{"formula": "Cu substituting for Al at the coincidence interface of RhAl(110) with O-terminated α-quartz SiO2(0001)", "case": "most stable site, one solute atom per 1.25 nm², matched at 10:6 surface cells, rotated by 0°, SiO2 strained by 0.9% and -1.1%", "xc": "DFT-r2SCAN", "remark": "an idealized interface, with no sites tried inside the SiO2; the partner has distorted", "shortest Cu-Rh distance from the solute [Å]": 2.49, "shortest Cu-Al distance from the solute [Å]": 2.87, "Bader charge of the Cu solute [e]": 0.15, "Hirshfeld magnetic moment of the Cu solute [μB]": 0.00, "Voronoi volume of the Cu solute [Å³]": 13.1}